DFT results

r²SCAN gives a regular Si-Si bond near the interface of SiO2 on Si(001) under 1.5% biaxial compression (1.5 Å into the Si from interface 1, at a site bonded to 1 O + 3 Si, Fermi level at the VBM of Si) (remark: one site in one model; not checked against measurements) an E_form in charge state q = +2, referenced to the as-built neutral configuration of 1.65 eV.

r²SCAN predicts that a regular Si atom (as a self-trapping site) near the interface of monoclinic HfO2(001) on amorphous SiO2 (0.6 Å into the amorphous SiO2 from interface 1, at a site bonded to 4 O, Fermi level at the VBM of monoclinic HfO2) (remark: one site in one model; includes a wider rearrangement of the stack; not checked against measurements) has an E_form in charge state q = -2, referenced to the as-built neutral configuration of 8.78 eV.